DFT results

* NiMgSe2 (Cm, #8): PBE average nearest-neighbor distance at the 4-coordinate Ni site 2.365 angstrom
* NiPt5Ge2Si (Pm, #6): PBE average nearest-neighbor distance at the 4-coordinate Ni site 2.425 angstrom
* NiCdTe2 (Cm, #8): PBEsol average nearest-neighbor distance at the 4-coordinate Ni site 2.481 angstrom
* Ni2Cd4Se3Te3 (Pm, #6): PBE average nearest-neighbor distance at the 4-coordinate Ni site 2.521 angstrom